Calculated properties

formula; space group; system; theory; mean distance to the nearest neighbour [Å]; distance between the film's outermost nuclei [Å]; shortest distance between two atoms [Å]
Ni2AuSn2; P3m1; (11-20)-oriented surface, 6.4 Å thick film; r²SCAN; 2.560; 4.548; 2.486
Ti6Sn2O; P-3m1; (0001) surface, 14.2 Å film; r²SCAN; 2.270; 12.47; 2.070
Tl2GeF6; P-3m1; (11-20) surface, 11.6 Å film; r²SCAN; 2.020; 10.96; 1.774
Zr2IrPtSi2; Pmn21; (100) surface, 7.8 Å film; r²SCAN; 2.495; 6.304; 2.327
pseudo-scheelite CsO4I; -; (001)-oriented surface, 7.2 Å thick film; HSE06; 1.983; 5.276; 1.762
IrGe; Pnma; (110)-oriented surface, 9.0 Å thick film; PBEsol; 2.422; 8.242; 2.375
L12 Pt3Sn; Pm-3m; (311)-oriented surface, 3.6 Å thick film; r²SCAN; 2.650; 3.119; 2.600
NbW4Mo; Cmm2; (010)-oriented surface, 13.4 Å thick film; r²SCAN; 2.709; 11.41; 2.662